DFT results

At the HSE06 hybrid DFT level, LuScIn2N4 (space group R-3m) shows a computed band gap of 2.86 eV.